Simulation summary

Calculations on an extra Co atom in amorphous Sc2O3 (charge 0, mean over cells' lowest sites) with HSE06 on r2SCAN geometries (remark: not checked against measurements; a learned potential made the glass) yield a solution energy referenced to the isolated Co atom of -1.25 eV. Calculations on the Cd_{Ru} defect in RuTi (Pm-3m) (element-rich limits at μ_i = μ_i(pure element) or where a vacancy formation energy reaches zero, other compounds neglected) with RPBE on r2SCAN geometries (remark: not checked against measurements) yield a heat of solution of bulk cadmium at the Ru-rich limit of 2.56 eV and a heat of solution of bulk cadmium at the Ti-rich limit of 1.08 eV. Calculations on the Ta_{Ni} defect in Ni2Al3 (P-3m1) (element-rich limits at μ_i = μ_i(pure element) or where a vacancy formation energy reaches zero, other compounds neglected) with PBEsol on r2SCAN geometries (remark: not checked against measurements; may not be converged with the cell's size) yield a heat of solution of bulk tantalum at the Ni-rich limit of 4.03 eV and a heat of solution of bulk tantalum at the Al-rich limit of 2.47 eV. With PBE0-D3(BJ) on r2SCAN+rVV10 geometries, we obtain for one Cl2 molecule in a-GeS2 (lowest-energy site in one cell, centered 3.15 Å from the nearest atom of the pristine glass, shortest contact Cl–S 3.07 Å) (remark: not checked against measurements; a learned potential made the glass; for the intact gas, which may also react with the glass) a solution energy (relative to the free gas, negative if bound) of -0.51 eV. With HSE06 on r2SCAN geometries, we obtain for Ru_i in amorphous MgAl2O4 (charge state +1, E_F at midgap, averaged over the lowest-energy site of each cell) (remark: not checked against measurements; a learned potential made the glass) a solution energy referenced to the isolated Ru atom of -2.00 eV. With r2SCAN, we obtain for Mn on C's site in Ti3SiC2 (P63/mmc) (remark: not checked against measurements) a heat of solution of manganese (references: bulk Mn, diamond-phase carbon) of 5.76 eV. With r2SCAN+rVV10 on r2SCAN geometries, we obtain for Cr_i in a-SiCN:H ([H] = 39 at.%) (charge state +2, E_F at midgap, averaged over the lowest-energy site of each cell) (remark: not checked against measurements; the glass is a bond-switching model; the glass settled further in some cells) a solution energy referenced to bulk Cr of 3.19 eV and a solution energy referenced to the isolated Cr atom of -0.56 eV. Calculations on an extra Ca atom in amorphous SiOCN with 11% H (charge +2, Fermi level at mid-gap, mean over cells' lowest sites) with r2SCAN (remark: not checked against measurements; the glass is a bond-switching model) yield a solution energy referenced to bulk Ca of -1.28 eV and a solution energy referenced to the isolated Ca atom of -3.39 eV.